Simulation summary

With DFT-LDA, we obtain for monoclinic Li8Ba2BiSb3 (space group Pm, no. 6) (remark: doubtful: it includes the strain energy of another functional's geometry) an energy of mixing from Li4BaBi2 and Li4BaSb2 in the R-3m structure of 0.761 meV/atom.